Calculated properties

crystal & case & method & result \\
\hline
second intermediate in the aqueous cleavage of the Si-Ge bond of SiH(GeH3)(OH)-GeH3 (a cluster model of SiGe) by F⁻ with NH4⁺ & 3 further explicit waters, etchant at 1 mol/L, its parts already together, associative path; at this point: with the bond broken and a new group on the center & B3LYP-D4/C-PCM & Si–Ge distance to the leaving group 4.113 Å; Si–F bond distance (new bond) 1.641 Å; angle between the newly formed bond and the leaving-group bond 173 degrees \\
second intermediate in the cleavage of the Si–Ge bond of the SiGe cluster model Si(OH)$_2$F-GeH$_3$ by OH⁻ in aqueous solution & 3 further explicit waters, etchant at 1 mol/L, associative path; at this point: with the bond broken and a new group on the center & B3LYP-D4/C-PCM & Si–Ge distance to the leaving group 4.214 Å \\
intermediate 2 for water attack cleaving the Si–Ge bond of Si(GeH$_3$)(OH)F–GeH$_3$, a cluster model of SiGe, in aqueous solution & 3 further explicit waters, in pure water, associative path; at this point: with the bond broken and a new group on the center & B3LYP-D4/C-PCM & Si–Ge distance to the leaving group 4.442 Å \\
third transition state (TS3) in the aqueous H$_2$SO$_5$ oxidation of the Si-Ge bond of the SiH(GeH$_3$)(OH)-GeH$_3$ cluster model of SiGe & 3 further explicit waters, etchant at 1 mol/L, its parts already together, multistep oxidation; at this point: Si-O forms, Ge-O forms, Si-Ge breaks, O-O breaks and H transfer & B3LYP-D4/C-PCM & Si–Ge distance to the leaving group 2.493 Å; abs(ν$_{imag}$) 491 cm⁻¹; length of the forming Si–O bond 2.862 Å; ∠(forming bond, bond to LG) 107 degrees \\
second transition state (TS2) of Si–Ge bond oxidation by H$_2$SO$_5$ in water, Si(OH)$_3$–GeH$_3$ SiGe model cluster & 3 further explicit waters, etchant at 1 mol/L, its parts already together, multistep oxidation; at this point: Ge-O forms, Si-Ge breaks, O-O breaks and 2 H transfers & B3LYP-D4/C-PCM & Si–Ge distance to the leaving group 2.477 Å; abs(ν$_{imag}$) 461 cm⁻¹ \\
Si(OH)F$_2$-GeH$_3$ cluster model of SiGe at the fourth transition state of its aqueous Si-Ge bond cleavage by F⁻ & 3 further explicit waters, etchant at 1 mol/L, associative path; at this point: H transfer & B3LYP-D4/C-PCM & Si–Ge distance to the leaving group 4.264 Å; abs(ν$_{imag}$) 847 cm⁻¹ \\
TS3, NH$_3$-assisted Si-Ge hydrolysis of Si(GeH$_3$)$_3$-GeH$_3$ (SiGe cluster), aq. & 3 further explicit waters, etchant at 1 mol/L, associative path; at this point: H transfer & B3LYP-D4/C-PCM & Si–Ge distance to the leaving group 4.115 Å; abs(ν$_{imag}$) 1292 cm⁻¹ \\
second intermediate in the cleavage of the Si–Ge bond of the SiGe cluster model Si(GeH$_3$)$_3$-GeH$_3$ by NH$_2$O⁻ in aqueous solution & 3 further explicit waters, etchant at 1 mol/L, associative path; at this point: with the bond broken and a new group on the center & B3LYP-D4/C-PCM & Si–Ge distance to the leaving group 4.874 Å; Si–O bond distance (new bond) 1.700 Å; angle between the newly formed bond and the leaving-group bond 53 degrees \\